DFT results

Within HSE, Sn2CuSeS3 (R-3m) is found to have a density of states N(E) averaged over approximately EF ± 0.4 eV of 0.314 states/eV per atom.
A neutral V_Ir center in Ir3MnLa2 (R-3m) (24-atom supercell) was studied in HSE, where its density of states N(E) averaged over approximately EF ± 0.4 eV equals 0.497 states/eV per atom, its spin polarization around the Fermi energy equals -4.76 %, its net magnetic moment of the simulation cell (spin only) equals 16.45 μB and its maximum local spin moment equals 4.194 μB.
In4Y3Sr (P4/mmm) was studied in GGA-PBEsol, where its density of states N(E) averaged over approximately EF ± 0.4 eV equals 0.603 states/eV per atom.
Nb7SrO9 (P4/mmm) was studied in GGA-PBEsol, where its density of states N(E) averaged over approximately EF ± 0.4 eV equals 0.290 states/eV per atom.
Within HISS, Ti2NbHfO8 (Cmmm) is found to have a density of states N(E) averaged over approximately EF ± 0.4 eV of 0.091 states/eV per atom, a spin polarization around the Fermi energy of 99.94 % and a maximum local spin moment of 0.389 μB.
Within HSE, an In_Al center (5-fold site) in Al3AgAu4Ca2 (C222) (1/9 substitution) is found to have a density of states N(E) averaged over approximately EF ± 0.4 eV of 0.348 states/eV per atom.
Within GGA-PBEsol, BaAuSbSe3 (P21/m) is found to have a density of states N(E) averaged over approximately EF ± 0.4 eV of 0.119 states/eV per atom.
Within GGA-PBEsol, an In_Zn center (next to 9 Ni and 3 Zn) in Zn4Ni3 (P63/m) (1/16 substitution) is found to have a density of states N(E) averaged over approximately EF ± 0.4 eV of 0.522 states/eV per atom.
A neutral La_Y center in Ga4YLa3 (P4/mmm) (32-atom supercell) was studied in GGA-PBEsol, where its density of states N(E) averaged over approximately EF ± 0.4 eV equals 0.624 states/eV per atom.
Pt4Sr2Si3 (C2) was studied in DFT-LDA, where its density of states N(E) averaged over approximately EF ± 0.4 eV equals 0.547 states/eV per atom.
A Cd_Ca center in Pd4MgCa2Sb3 (P-4m2) (1/8 substitution) was studied in optB88-vdW, where its density of states N(E) averaged over approximately EF ± 0.4 eV equals 0.496 states/eV per atom.
Mg substituting for Ti in TiS (P63/mmc) (1 in 18) was studied in r²SCAN+SOC, where its density of states N(E) averaged over approximately EF ± 0.4 eV equals 0.644 states/eV per atom.
A neutral Ni vacancy in Ca3Cu2Ni2As4 (P-3m1) (33-atom cell) was studied in r²SCAN, where its density of states N(E) averaged over approximately EF ± 0.4 eV equals 0.389 states/eV per atom.
AlCuCo (P3m1) was studied in r²SCAN, where its density of states N(E) averaged over approximately EF ± 0.4 eV equals 0.482 states/eV per atom, its spin polarization around the Fermi energy equals -27.89 % and its maximum local spin moment equals 1.515 μB.
Within GGA-PBEsol, Fe (Fm-3m) (remark: doubtful) is found to have a density of states N(E) averaged over approximately EF ± 0.4 eV of 1.629 states/eV per atom.
Within HSE, a Cd_Sn center in SnAuNiSb (P3m1) (1/9 substitution) is found to have a density of states N(E) averaged over approximately EF ± 0.4 eV of 0.311 states/eV per atom.
W substituting for Nb in Nb2Ru6B (Fm-3m) (1 in 8) was studied in HISS (remark: doubtful: the average over energy may be far from the value at the Fermi level itself, and can even change the other way), where its density of states N(E) averaged over approximately EF ± 0.4 eV equals 0.276 states/eV per atom.
Within BEEF-vdW, a neutral V_Pd center (site 1 of 3) in Cu6Pd6La (C2/m) (26-atom supercell) is found to have a density of states N(E) averaged over approximately EF ± 0.4 eV of 0.337 states/eV per atom.
Within r²SCAN, Co2Ti (Pnma) (remark: doubtful) is found to have a density of states N(E) averaged over approximately EF ± 0.4 eV of 0.703 states/eV per atom, a spin polarization around the Fermi energy of -36.52 % and a maximum local spin moment of 1.340 μB.
Within HSE, a Co_Pt center in 1T-PtTe2 (1/9 substitution) is found to have a density of states N(E) averaged over approximately EF ± 0.4 eV of 0.227 states/eV per atom.
TaN (P-62m) was studied in GGA-PBEsol, where its density of states N(E) averaged over approximately EF ± 0.4 eV equals 0.114 states/eV per atom.
Within r²SCAN, a Pd_Rh center (next to 1 As, 2 Rh and 5 Sn) in Sn3Rh4As (Pm) (1/16 substitution) is found to have a density of states N(E) averaged over approximately EF ± 0.4 eV of 0.381 states/eV per atom.
A neutral N interstitial in YPdAs (P4/nmm) (24-atom cell) was studied in r²SCAN, where its density of states N(E) averaged over approximately EF ± 0.4 eV equals 0.304 states/eV per atom.
A neutral V_W center (next to 2 Ge and 8 Si) in MoW3GeSi7 (Imm2) (36-atom supercell) was studied in AM05, where its density of states N(E) averaged over approximately EF ± 0.4 eV equals 0.139 states/eV per atom.